Formula & Symmetry & Functional & rms atomic displacement of nickel per Cartesian direction at 298 K [Å] & rms atomic displacement of tellurium per Cartesian direction at 298 K [Å] \\
\hline
NiAs-type nickel(II) telluride & P63/mmc & DFT (r2SCAN) & 0.102 & 0.084 \\